Simulation summary

Q: What does r2SCAN+rVV10 give for an unsupported w-ZnO(0001) film (P6_3mc, 7 cation layers) (2×2 cell, with 2 × (OH⁻ added on the positive face and H⁺ added on the negative face), doped with 1 In for Zn and 1 N for O per 36 Å² cell, dopants in the middle layers) (remark: not checked against measurements; sensitive to the arrangement of H; its sign can depend on which middle layer the dopants took)?
A: The doping-induced change in the vacuum level difference (positive polar surface minus negative polar surface) is -0.44 eV.

Task: estimate the rev-vdW-DF2 on r2SCAN+rVV10 geometries result for the reaction Mg-O + HF → Mg-F + H-O of one molecule with one Mg-O bond in a-MgAl2O4 (at a representative 2.32 Å Mg–O bond, with the attacked Mg coordinated by 6 O, and the leaving O by 2 Al and 2 Mg at 84°, 91° and 134° to that bond) (remark: the same calculation in r2SCAN+rVV10 missed its lab check on reaction energies; a learned potential made the glass; other bonds change too; the search is unsure in glasses with a metal; the molecule falls apart with no barrier).
Answer: ΔE_rxn (vs. free molecule + empty glass, negative = favourable) -0.39 eV

Task: estimate the r2SCAN+rVV10 result for monolayer NbOFCl in the NbOI2 structure with alternating Cl and F bridges and metal–metal dimers across the Cl bridges (antipolar, every other row of unit cells flipped, at the polar lattice constant) (remark: not checked against measurements).
Answer: total energy minus that of the polar form -10.30 meV per 8-atom cell

Q: What does ωB97M-V without VV10//ωB97X-D3(BJ) give for gaseous Cr(CO)5(NCMe) (name: (acetonitrile)pentacarbonylchromium) (remark: not checked against measurements)?
A: The rotationally averaged electronic polarisability in the static limit is 21.7 Å3.